Simulation summary

solution-phase reaction H2O2 + S(GeH3)(GeH2OH) → H2O + S(GeH3)(OGeH2OH) (solvent: water), solutes in molecular (undissociated) form, 1 M in pure water, implicit solvation only by PBE0-D3(BJ)/SMD//B3LYP-D4 (remark: checked against only a few measurements) → free-energy change ΔG from reactants to products at 25 °C -164.3 kJ mol⁻¹
amorphous In-Ga-O with In:Ga = 1:1, Ga atom (bonded to 4 O; 2.55 Å from the defect) at an O vacancy (charge +2; the missing O was bonded to 1 In and 3 Ga; nearest metals In at 2.0 Å, Ga at 2.3 Å, Ga at 2.5 Å, Ga at 2.6 Å and Ga at 2.9 Å) by r2SCAN (remark: such values missed their lab check; a learned potential made the glass; the sign means little, as η is near 1) → ⁷¹Ga C_Q -7.9 MHz, asymmetry η_Q of the quadrupole coupling tensor 0.99
clean Si(001)-2×1, reaction SiH4(g) → SiH3* + H* (dissociative adsorption; SiH3 goes to the Sb atom and H to the Si atom) at the two atoms of one dimer (bare Si and bare Sb), 2.36 nm² cell by rev-vdW-DF2//r2SCAN+rVV10 (remark: r2SCAN+rVV10 missed its lab check on barriers; a barrierless path may exist; a lower path may exist; other bonds change too; the saddle covers only part of the step) → surface reaction barrier from the adsorbed reactant, E_act 0.62 eV, transition-state energy relative to the separated reactants 0.35 eV
isolated Sr⁰–Tl⁰ atom pair, lowest-energy state found, with respect to the isolated atoms by scalar-relativistic LDA (remark: not checked against measurements; lacks spin-orbit coupling, which matters here) → V(r = 1.8 Å) 12.82 eV, V(r = 2 Å) 6.124 eV, V(r = 2.2 Å) 2.686 eV, V(r = 2.4 Å) 0.928 eV, V(r = 2.6 Å) 0.085 eV, V(r = 2.8 Å) -0.442 eV
CHCHCCCHC adsorbed on Ir(211) by rev-vdW-DF2 → shortest C–Ir bond length between adsorbate and surface 1.87 Å, maximum C–C bond distance in the adsorbate 1.46 Å, internal C-H bond length of the adsorbate 1.10 Å
orthorhombic Pca2₁ HfO2, epitaxially strained to the (111) plane of the polar phase at +3% biaxial strain, in its own lowest-energy orientation by HSE06 on r2SCAN+rVV10 geometries (remark: not checked against measurements) → calculated VBM–CBM gap 6.09 eV
TiN (space group Fm-3m), constant hydrostatic P = −2 GPa, tension ∥ [111], other σ_ij relaxed, σ and ε referenced to the state under P alone by r2SCAN (remark: past the first instability in r2SCAN) → smallest titanium–nitrogen separation at maximum stress between atoms that were neighbours at zero strain 2.41 Å, length of the longest original Ti–N bond at the stress maximum 2.41 Å
adsorbate-free Rh(111), surface Rh atom (bonded to 9 Rh, and to Cl of the adsorbate; 0.1 Å above the adsorbate-free surface's top heavy atom; one of 5 alike) beside reacted BCl3 (split into BCl2 (on Rh) and Cl (on Rh)), 1.01 nm⁻² coverage by r2SCAN on r2SCAN+rVV10 geometries (remark: other products may be lower) → Q_Bader of Rh (ground state) 0.08 e, final-state partial charge on Rh from Bader analysis, including the charge of the core hole -0.05 e